Within r²SCAN+rVV10, the reaction HfCp2Me2 → HfC11H13* + CH3* (HfCp2Me2 = bis(cyclopentadienyl)dimethylhafnium) at a full inhibitor layer of acetic acid (bound by AcOH → C2H3O2* + ½ H2; 6.7 per nm²), less one molecule per cell, on clean Cu(111) (A = 1.48 nm² per cell) (remark: an unconfirmed saddle; the inhibitors move aside, over an unknown barrier) is found to have a net Bader charge of the reacting Hf atom at the TS of 2.18 e and a net Bader charge of the reacting C atom at the TS of -0.47 e.